HSE06 run on amorphous Si-Ta-O (cation ratio Si:Ta = 59:41) (remark: a learned potential made the glass) finished: calculated gap with tail states = 5.139 eV
r2SCAN+rVV10 run on amorphous Ta-Si-Ga-O (cation ratio Ta:Si:Ga = 71:24:5) (remark: a learned potential made the glass) finished: harmonic heat capacity (500 K) = 0.404 J/(g K), harmonic heat capacity (600 K) = 0.422 J/(g K)